Simulation summary

| Formula | Symmetry | Case | Theory | Remark | Surface formation energy [J/m^2] |
|---|---|---|---|---|---|
| orthorhombic Sr₃Ga₄ (1 0 0) | No. 71 | t_film = 10.7 Å | HSE06 | doubtful: it includes the strain energy of another functional's geometry | 0.82 |
| tetragonal PtNi₄ (1 1 0) | No. 87 | t_film = 8.0 Å | LDA | doubtful: it includes the strain energy of another functional's geometry | 2.80 |
| B1 PbS (1 1 0) | - | t_film = 10.4 Å | MACE-MPA-0 (machine-learned potential) | - | 0.37 |
| IrRhZnGa | F-43m | (110) surface, 8.5 Å film | r2SCAN+SOC | - | 1.94 |
| tetragonal ScZrRuAg (1 1 0) | No. 99 | t_film = 9.0 Å | r2SCAN | - | 1.48 |
| rhombohedral LaYSeS (112̄0) | No. 160 | t_film = 4.0 Å | r2SCAN+SOC | doubtful: it includes the strain energy of another functional's geometry | 1.03 |
| cubic FeRhCoGa (1 1 0) | No. 216 | t_film = 6.2 Å | PBEsol | - | 2.14 |
| rhombohedral HgZn₄S₂Te₃ (112̄0) | No. 160 | t_film = 8.3 Å | PET-MAD-S 1.6 (machine-learned potential) | - | 0.19 |